DFT results

Compound & System & Method & Remark & Result \\
\hline
amorphous SiO$_{2}$ with a surface F density of 4.1 nm⁻² & reaction F* + BuSH → SBu* + HF (BuSH = butanethiol), surface cell area 1.45 nm² & ωB97M-V//r2SCAN+rVV10 & not checked against measurements; one patch of a glass that a learned potential made; the slab has a lower form & reaction energy to the adsorbed products, relative to the separated reactants 0.30 eV; ΔE$_{rxn}$ (separated reactants → separated products) 0.56 eV; product desorption energy 0.26 eV \\
amorphous HfO2 with 6.7 OH per nm² & reaction PhCOOH → C7H5O2* + H* (by O-H scission; PhCOOH = benzoic acid), 1.19 nm² cell, gas at 10 Pa & transition-state theory on optB88-vdW//r2SCAN+rVV10 & r2SCAN+rVV10 missed its lab check on sticking probabilities; no saddle was found; one patch of a glass that a learned potential made; other bonds change too; the product can fall back, so it assumes a further step that takes 1 s & log10 of the site-normalised net rate (s⁻¹) at 150 °C, parallel reactions not considered -2.2; log10 of the site-normalised net rate (s⁻¹) at 250 °C, parallel reactions not considered -1.8; log10 of the site-normalised net rate (s⁻¹) at 350 °C, parallel reactions not considered -2.3; log10 of the site-normalised net rate (s⁻¹) at 450 °C, parallel reactions not considered -3.9 \\